Relaxed structures from a DFT study of a neutral As atom on Sb's site in clean InSb(110)

They can include metastable forms and reference structures, such as a clean host or a free molecule. Learned potentials proposed many of the starting structures, and made any amorphous part.

A slab (AsH12In54Sb53), relaxed in r2SCAN+rVV10 with the first 24 atoms held:
120
Lattice="13.8336 0 0 0 13.0424 0 0 0 32.5" pbc="T T F"
H 0 1.01 6
H 4.611 1.01 6
H 9.222 1.01 6
H 2.306 3.898 6.024
H 6.917 3.898 6.024
H 11.528 3.898 6.024
H 0 7.532 6
H 4.611 7.532 6
H 9.222 7.532 6
H 2.306 10.419 6.024
H 6.917 10.419 6.024
H 11.528 10.419 6.024
In 0 0 7.429
In 4.611 0 7.429
In 9.222 0 7.429
Sb 2.306 4.891 7.429
Sb 6.917 4.891 7.429
Sb 11.528 4.891 7.429
In 0 6.521 7.429
In 4.611 6.521 7.429
In 9.222 6.521 7.429
Sb 2.306 11.412 7.429
Sb 6.917 11.412 7.429
Sb 11.528 11.412 7.429
In 2.306 3.151 9.666
In 6.917 3.151 9.667
In 11.528 3.151 9.667
In 2.306 9.672 9.667
In 6.917 9.672 9.667
In 11.528 9.672 9.668
Sb 0 1.522 9.771
Sb 4.611 1.521 9.771
Sb 9.222 1.521 9.771
Sb 0 8.043 9.77
Sb 4.611 8.043 9.771
Sb 9.222 8.042 9.771
Sb 2.306 4.768 11.994
Sb 6.917 4.768 11.996
Sb 11.528 4.768 11.996
Sb 2.306 11.29 11.996
Sb 6.917 11.289 11.997
Sb 11.528 11.289 11.997
In 0 6.396 12.054
In 4.612 6.396 12.054
In 9.222 6.396 12.056
In 0 12.918 12.054
In 4.612 12.918 12.055
In 9.223 12.918 12.055
Sb -0.001 1.516 14.341
Sb 4.612 1.517 14.341
Sb 9.222 1.517 14.341
In 2.305 3.146 14.31
In 6.917 3.147 14.315
In 11.528 3.147 14.315
Sb 0 8.038 14.339
Sb 4.612 8.038 14.339
Sb 9.222 8.039 14.341
In 2.305 9.668 14.313
In 6.917 9.669 14.316
In 11.528 9.669 14.315
Sb 2.306 4.768 16.628
Sb 6.919 4.768 16.635
Sb 11.526 4.768 16.635
In -0.001 6.397 16.631
In 4.613 6.397 16.631
In 9.222 6.402 16.636
Sb 2.305 11.289 16.632
Sb 6.918 11.288 16.637
Sb 11.527 11.288 16.637
In 4.612 12.917 16.632
In 9.222 12.92 16.634
In 13.832 12.918 16.633
Sb 4.614 1.52 18.922
Sb 9.222 1.514 18.93
Sb 13.831 1.52 18.922
In 2.306 3.148 18.948
Sb 4.613 8.041 18.92
Sb 9.222 8.042 18.931
Sb 13.832 8.042 18.92
In 6.919 3.151 18.96
In 11.525 3.151 18.96
In 2.306 9.671 18.955
In 6.916 9.675 18.966
In 11.528 9.675 18.965
In 0.002 6.406 21.208
In 4.608 6.406 21.209
In 9.222 6.4 21.219
In 0.001 12.93 21.214
In 4.61 12.93 21.215
In 9.223 12.914 21.219
Sb 2.305 4.76 21.267
Sb 6.914 4.76 21.285
Sb 11.53 4.76 21.285
Sb 2.305 11.287 21.275
Sb 6.911 11.276 21.299
Sb 11.534 11.275 21.299
Sb 0.008 1.548 23.517
Sb 4.601 1.549 23.517
Sb 9.222 1.541 23.514
Sb 0.015 8.054 23.517
Sb 4.597 8.055 23.517
Sb 9.222 8.053 23.524
In 2.305 3.21 23.662
In 6.914 3.181 23.661
In 11.53 3.181 23.661
In 2.306 9.716 23.651
In 6.911 9.691 23.679
In 11.534 9.691 23.678
In 0.096 5.86 25.262
In 4.516 5.861 25.262
In 9.223 5.906 25.329
In -0.001 12.44 25.311
In 4.606 12.441 25.311
In 9.22 12.435 25.31
As 2.306 4.591 25.928
Sb 6.87 4.555 26.146
Sb 11.575 4.555 26.147
Sb 2.303 11.069 26.152
Sb 6.912 11.076 26.162
Sb 11.529 11.074 26.162

A slab (AsH12In54Sb53), relaxed in r2SCAN+rVV10 with the first 24 atoms held:
120
Lattice="13.8336 0 0 0 13.0424 0 0 0 32.5" pbc="T T F"
H 0 1.01 6
H 4.611 1.01 6
H 9.222 1.01 6
H 2.306 3.898 6.024
H 6.917 3.898 6.024
H 11.528 3.898 6.024
H 0 7.532 6
H 4.611 7.532 6
H 9.222 7.532 6
H 2.306 10.419 6.024
H 6.917 10.419 6.024
H 11.528 10.419 6.024
In 0 0 7.429
In 4.611 0 7.429
In 9.222 0 7.429
Sb 2.306 4.891 7.429
Sb 6.917 4.891 7.429
Sb 11.528 4.891 7.429
In 0 6.521 7.429
In 4.611 6.521 7.429
In 9.222 6.521 7.429
Sb 2.306 11.412 7.429
Sb 6.917 11.412 7.429
Sb 11.528 11.412 7.429
In 2.305 3.152 9.668
In 6.917 3.152 9.668
In 11.528 3.15 9.667
In 2.306 9.671 9.666
In 6.916 9.671 9.665
In 11.528 9.672 9.667
Sb 0 1.521 9.772
Sb 4.611 1.522 9.77
Sb 9.222 1.521 9.772
Sb 0 8.043 9.77
Sb 4.611 8.041 9.773
Sb 9.223 8.043 9.77
Sb 2.305 4.769 11.996
Sb 6.917 4.769 11.996
Sb 11.528 4.767 11.996
Sb 2.306 11.288 11.994
Sb 6.917 11.288 11.993
Sb 11.528 11.291 11.995
In 4.611 6.397 12.06
In 9.224 6.397 12.054
In 13.832 6.397 12.054
In 0.001 12.918 12.056
In 4.611 12.917 12.053
In 9.222 12.918 12.057
Sb 0 1.516 14.343
Sb 4.611 1.517 14.338
Sb 9.222 1.517 14.344
In 2.305 3.146 14.313
In 6.917 3.146 14.313
In 11.528 3.146 14.314
Sb 4.611 8.036 14.349
Sb 9.226 8.039 14.34
Sb 13.829 8.038 14.34
In 2.304 9.664 14.309
In 6.918 9.665 14.309
In 11.528 9.676 14.316
Sb 2.303 4.769 16.631
Sb 6.92 4.769 16.631
Sb 11.528 4.755 16.642
In 4.611 6.394 16.643
In 9.228 6.395 16.63
In 13.828 6.395 16.63
Sb 2.304 11.29 16.624
Sb 6.918 11.29 16.624
Sb 11.528 11.297 16.638
In 0.003 12.926 16.642
In 4.611 12.918 16.629
In 9.218 12.926 16.642
Sb 0.019 1.519 18.941
Sb 4.611 1.523 18.917
Sb 9.203 1.518 18.942
Sb 4.611 8.045 18.93
Sb 9.223 8.036 18.92
Sb 13.832 8.036 18.919
In 2.303 9.672 18.943
In 6.918 9.672 18.943
In 11.528 3.127 18.965
In 2.318 3.169 18.965
In 6.905 3.169 18.965
In 11.527 9.671 18.956
In 9.228 6.383 21.201
In 13.826 6.384 21.2
In 0.019 12.918 21.231
In 4.612 12.926 21.203
In 9.203 12.916 21.232
Sb 11.527 4.733 21.288
Sb 2.324 4.78 21.293
Sb 6.896 4.78 21.293
In 4.611 6.473 21.267
Sb 2.323 11.26 21.278
Sb 6.899 11.259 21.278
Sb 11.528 11.296 21.272
As 4.611 8.073 23.418
Sb 0.016 1.532 23.537
Sb 4.61 1.539 23.51
Sb 9.205 1.532 23.537
Sb 0.017 8.067 23.475
Sb 9.207 8.068 23.475
In 2.412 9.608 23.607
In 6.811 9.607 23.608
In 11.529 9.705 23.632
In 2.314 3.199 23.668
In 6.907 3.198 23.668
In 11.528 3.16 23.675
In 4.611 6.083 25.131
In 9.232 5.932 25.276
In 13.825 5.932 25.276
In 0.017 12.373 25.277
In 4.608 12.406 25.273
In 9.199 12.374 25.277
Sb 11.528 4.566 26.147
Sb 2.367 4.675 26.095
Sb 6.856 4.676 26.094
Sb 2.333 10.986 26.095
Sb 6.884 10.987 26.095
Sb 11.526 11.045 26.137

A slab (AsH12In54Sb53), relaxed in r2SCAN+rVV10 with the first 24 atoms held:
120
Lattice="13.8336 0 0 0 13.0424 0 0 0 32.5" pbc="T T F"
H 0 1.01 6
H 4.611 1.01 6
H 9.222 1.01 6
H 2.306 3.898 6.024
H 6.917 3.898 6.024
H 11.528 3.898 6.024
H 0 7.532 6
H 4.611 7.532 6
H 9.222 7.532 6
H 2.306 10.419 6.024
H 6.917 10.419 6.024
H 11.528 10.419 6.024
In 0 0 7.429
In 4.611 0 7.429
In 9.222 0 7.429
Sb 2.306 4.891 7.429
Sb 6.917 4.891 7.429
Sb 11.528 4.891 7.429
In 0 6.521 7.429
In 4.611 6.521 7.429
In 9.222 6.521 7.429
Sb 2.306 11.412 7.429
Sb 6.917 11.412 7.429
Sb 11.528 11.412 7.429
In 2.305 3.155 9.673
In 6.918 3.153 9.668
In 11.527 3.153 9.668
In 2.306 9.67 9.666
In 6.916 9.671 9.667
In 11.529 9.671 9.667
Sb 0 1.524 9.769
Sb 4.611 1.524 9.769
Sb 9.222 1.522 9.77
Sb 0 8.04 9.771
Sb 4.611 8.04 9.771
Sb 9.222 8.043 9.77
Sb 2.305 4.765 12.011
Sb 6.92 4.768 11.998
Sb 11.524 4.768 11.998
Sb 2.306 11.29 11.992
Sb 6.916 11.29 11.994
Sb 11.529 11.29 11.994
In 0.001 12.918 12.05
In -0.001 6.393 12.054
In 4.611 6.393 12.054
In 9.222 6.403 12.058
In 4.61 12.918 12.05
In 9.222 12.916 12.052
Sb -0.001 1.516 14.336
Sb 4.612 1.517 14.336
Sb 9.222 1.503 14.345
In 2.305 3.144 14.336
In 6.921 3.141 14.313
In 11.524 3.141 14.313
Sb 0 8.041 14.334
Sb 4.611 8.041 14.334
Sb 9.222 8.051 14.342
In 2.305 9.671 14.31
In 6.912 9.678 14.318
In 11.533 9.678 14.318
Sb 6.915 4.766 16.628
Sb 11.53 4.766 16.628
In 0.003 6.397 16.62
In 4.608 6.397 16.62
In 9.222 6.391 16.619
Sb 2.305 11.291 16.631
Sb 6.897 11.289 16.647
Sb 11.546 11.289 16.646
In 0.013 12.939 16.64
In 4.597 12.939 16.639
In 9.222 12.898 16.637
Sb 2.306 4.766 16.661
Sb 9.222 1.517 18.912
Sb 0.022 1.553 18.928
Sb 4.589 1.552 18.928
Sb 0.019 8.008 18.929
Sb 4.592 8.008 18.929
Sb 9.222 8.032 18.909
In 2.305 9.664 18.947
In 6.918 3.148 18.953
In 11.527 3.149 18.953
In 6.903 9.642 18.955
In 11.541 9.643 18.955
In 2.306 3.231 19.052
As 2.305 4.775 21.238
In 0.106 6.319 21.191
In 4.504 6.319 21.192
In 9.221 6.401 21.202
In 4.617 12.917 21.185
In 9.222 12.917 21.196
In 13.827 12.918 21.184
Sb 6.893 4.764 21.271
Sb 11.55 4.765 21.271
Sb 2.305 11.279 21.268
Sb 6.917 11.272 21.261
Sb 11.527 11.272 21.261
Sb 0.019 1.576 23.448
Sb 4.592 1.577 23.447
Sb 9.222 1.536 23.493
In 2.305 3.271 23.474
Sb 0.024 8.033 23.464
Sb 4.588 8.034 23.464
Sb 9.223 8.06 23.5
In 6.918 3.181 23.641
In 11.527 3.182 23.642
In 2.306 9.706 23.65
In 6.897 9.683 23.623
In 11.549 9.683 23.623
In 4.616 5.91 25.282
In 9.222 5.912 25.294
In 13.83 5.911 25.282
In 9.219 12.412 25.266
In 0.018 12.476 25.253
In 4.587 12.477 25.252
Sb 2.306 4.506 26.037
Sb 6.916 4.543 26.139
Sb 11.528 4.545 26.138
Sb 2.304 11.097 26.128
Sb 6.882 11.083 26.098
Sb 11.557 11.083 26.098

A slab (AsH12In54Sb53), relaxed in r2SCAN+rVV10 with the first 24 atoms held:
120
Lattice="13.8336 0 0 0 13.0424 0 0 0 32.5" pbc="T T F"
H 0 1.01 6
H 4.611 1.01 6
H 9.222 1.01 6
H 2.306 3.898 6.024
H 6.917 3.898 6.024
H 11.528 3.898 6.024
H 0 7.532 6
H 4.611 7.532 6
H 9.222 7.532 6
H 2.306 10.419 6.024
H 6.917 10.419 6.024
H 11.528 10.419 6.024
In 0 0 7.429
In 4.611 0 7.429
In 9.222 0 7.429
Sb 2.306 4.891 7.429
Sb 6.917 4.891 7.429
Sb 11.528 4.891 7.429
In 0 6.521 7.429
In 4.611 6.521 7.429
In 9.222 6.521 7.429
Sb 2.306 11.412 7.429
Sb 6.917 11.412 7.429
Sb 11.528 11.412 7.429
In 2.306 3.151 9.666
In 6.916 3.151 9.666
In 11.528 3.151 9.666
In 2.307 9.668 9.665
In 6.916 9.668 9.665
In 11.528 9.677 9.67
Sb 0.001 1.523 9.769
Sb 4.611 1.523 9.768
Sb 9.222 1.523 9.769
Sb 4.611 8.037 9.78
Sb 9.225 8.042 9.771
Sb 13.831 8.042 9.771
Sb 2.305 4.769 11.994
Sb 6.917 4.769 11.994
Sb 11.528 4.755 12.001
Sb 2.306 11.291 11.989
Sb 6.917 11.291 11.989
Sb 11.528 11.301 11.996
In 4.611 12.919 12.05
In 4.611 6.394 12.074
In 9.227 6.391 12.053
In 13.829 6.391 12.052
In 0.006 12.925 12.056
In 9.217 12.925 12.056
Sb 4.611 1.519 14.335
In 11.528 3.122 14.315
In 2.318 3.166 14.323
In 6.904 3.166 14.324
Sb 0.002 8.036 14.333
Sb 9.22 8.037 14.333
In 2.308 9.667 14.302
In 6.914 9.668 14.302
In 11.528 9.662 14.3
Sb 0.02 1.514 14.351
Sb 9.202 1.515 14.351
Sb 4.611 8.038 14.365
Sb 2.328 4.801 16.641
Sb 6.894 4.801 16.641
Sb 11.528 4.761 16.62
In 9.225 6.393 16.623
In 13.831 6.392 16.623
Sb 2.326 11.254 16.64
Sb 6.896 11.254 16.641
Sb 11.528 11.283 16.618
In 0.016 12.89 16.63
In 4.611 12.911 16.617
In 9.206 12.89 16.629
In 4.611 6.483 16.727
Sb 0.004 1.514 18.899
Sb 4.612 1.516 18.902
Sb 9.218 1.513 18.9
In 2.306 3.149 18.935
In 6.917 3.148 18.935
In 11.528 3.14 18.938
Sb 0.023 8.044 18.903
As 4.611 8.044 18.893
Sb 9.199 8.043 18.904
In 2.414 9.581 18.936
In 6.808 9.58 18.936
In 11.528 9.668 18.941
In 4.611 6.484 21.052
Sb 2.328 4.796 21.229
Sb 6.893 4.795 21.23
In 9.225 6.399 21.185
In 13.83 6.4 21.184
Sb 2.326 11.242 21.237
Sb 6.896 11.241 21.238
In 0.018 12.893 21.165
In 4.612 12.912 21.184
In 9.204 12.893 21.166
Sb 11.527 4.754 21.257
Sb 11.528 11.275 21.264
Sb 0.023 1.544 23.448
Sb 9.198 1.544 23.448
Sb 4.611 8.061 23.416
Sb 4.611 1.54 23.473
Sb 0 8.06 23.486
Sb 9.223 8.06 23.487
In 2.322 3.208 23.608
In 6.899 3.208 23.609
In 11.528 3.159 23.619
In 2.311 9.703 23.637
In 6.912 9.702 23.638
In 11.529 9.704 23.646
In 4.61 5.922 25.23
In 9.226 5.905 25.271
In 13.83 5.905 25.271
In 4.608 12.442 25.278
In 0.009 12.454 25.263
In 9.208 12.454 25.263
Sb 11.528 4.525 26.112
Sb 2.316 4.555 26.111
Sb 6.906 4.556 26.111
Sb 2.303 11.076 26.125
Sb 6.914 11.077 26.125
Sb 11.526 11.107 26.118

A slab (AsH12In54Sb53), relaxed in r2SCAN+rVV10 with the first 24 atoms held:
120
Lattice="13.8336 0 0 0 13.0424 0 0 0 32.5" pbc="T T F"
H 0 1.01 6
H 4.611 1.01 6
H 9.222 1.01 6
H 2.306 3.898 6.024
H 6.917 3.898 6.024
H 11.528 3.898 6.024
H 0 7.532 6
H 4.611 7.532 6
H 9.222 7.532 6
H 2.306 10.419 6.024
H 6.917 10.419 6.024
H 11.528 10.419 6.024
In 0 0 7.429
In 4.611 0 7.429
In 9.222 0 7.429
Sb 2.306 4.891 7.429
Sb 6.917 4.891 7.429
Sb 11.528 4.891 7.429
In 0 6.521 7.429
In 4.611 6.521 7.429
In 9.222 6.521 7.429
Sb 2.306 11.412 7.429
Sb 6.917 11.412 7.429
Sb 11.528 11.412 7.429
In 11.528 3.134 9.661
In 2.317 3.166 9.677
In 6.905 3.166 9.677
In 2.311 9.669 9.66
In 6.911 9.668 9.66
In 11.528 9.664 9.659
Sb 0.016 1.519 9.776
Sb 4.611 1.522 9.769
Sb 9.207 1.518 9.776
Sb 0.003 8.041 9.768
Sb 4.611 8.037 9.784
Sb 9.22 8.041 9.768
Sb 2.328 4.798 12.002
Sb 6.894 4.798 12.002
Sb 11.528 4.76 11.982
In 9.225 6.388 12.046
In 13.831 6.388 12.046
Sb 2.327 11.255 12.004
Sb 6.896 11.255 12.004
Sb 11.528 11.287 11.979
In 0.017 12.892 12.049
In 4.612 12.91 12.043
In 9.206 12.892 12.05
In 4.611 6.476 12.14
Sb 0.005 1.51 14.317
Sb 4.611 1.515 14.322
Sb 9.217 1.511 14.317
In 2.305 3.146 14.294
In 6.917 3.146 14.294
In 11.528 3.133 14.293
Sb 0.023 8.041 14.319
As 4.611 8.037 14.304
Sb 9.199 8.042 14.319
In 2.414 9.576 14.292
In 6.807 9.576 14.292
In 11.528 9.664 14.293
In 4.611 6.482 16.475
Sb 2.328 4.802 16.583
Sb 6.894 4.802 16.583
Sb 11.528 4.762 16.606
In 9.225 6.393 16.599
In 13.831 6.393 16.6
Sb 2.327 11.251 16.585
Sb 6.895 11.251 16.586
Sb 11.528 11.282 16.61
In 0.017 12.888 16.588
In 4.611 12.909 16.606
In 9.205 12.888 16.587
Sb 4.611 8.038 18.838
Sb 0.02 1.518 18.863
Sb 4.611 1.521 18.885
Sb 9.202 1.517 18.863
In 11.528 3.126 18.914
In 2.319 3.17 18.904
In 6.903 3.17 18.904
Sb 0.001 8.037 18.89
Sb 9.22 8.037 18.89
In 2.309 9.669 18.929
In 6.913 9.668 18.93
In 11.528 9.665 18.933
In 4.611 6.393 21.128
Sb 11.527 4.74 21.241
Sb 2.304 4.755 21.244
Sb 6.917 4.755 21.244
In 9.226 6.392 21.172
In 13.828 6.393 21.171
Sb 2.305 11.286 21.247
Sb 6.917 11.285 21.247
Sb 11.528 11.297 21.242
In 0.006 12.936 21.163
In 4.611 12.928 21.175
In 9.215 12.936 21.164
Sb 4.611 8.063 23.426
Sb 0.002 1.541 23.471
Sb 4.61 1.539 23.479
Sb 9.219 1.542 23.471
Sb 9.227 8.065 23.464
Sb 13.829 8.065 23.463
In 2.307 3.186 23.629
In 6.914 3.185 23.629
In 11.528 3.182 23.631
In 2.306 9.704 23.619
In 6.916 9.703 23.62
In 11.529 9.717 23.619
In 4.611 5.931 25.244
In 9.224 5.925 25.266
In 13.831 5.925 25.266
In 0 12.435 25.267
In 4.608 12.43 25.272
In 9.216 12.435 25.267
Sb 2.31 4.568 26.112
Sb 6.911 4.568 26.112
Sb 11.528 4.557 26.118
Sb 2.303 11.062 26.116
Sb 6.915 11.062 26.116
Sb 11.526 11.073 26.117
